{"formula": "orthorhombic KFeMoO5", "sg": "Ima2, orthorhombic", "xc": "r²SCAN+U", "ΔEf [eV atom⁻¹]": -1.86}